Calculated properties

the reaction Ru(acac)2(CO)* → Ru(acac)2* + CO* on Ru(10-15), acac: acetylacetonate by RPBE//rev-vdW-DF2 (remark: this method puts whole depositions too far uphill) → ΔE of reaction with adsorbates at infinite separation -0.18 eV
bare Mo(110) surface, reaction [C5H7O2]* + Mo(MeCp)(CO)2(NO) → [C5H7O2]Mo(MeCp)(CO)(NO)* + CO (Mo(MeCp)(CO)2(NO) = dicarbonyl(methylcyclopentadienyl)(nitrosyl)molybdenum) at a full inhibitor layer of acetylacetone (enol) (bound by Hacac → C5H7O2* + ½ H2; 3.3 per nm²), 1.54 nm² cell by optB88-vdW//r2SCAN+rVV10 (remark: not checked against measurements) → reaction energy from the separated reactants to the adsorbed products 1.52 eV, reaction energy from the separated reactants to the separated products 1.54 eV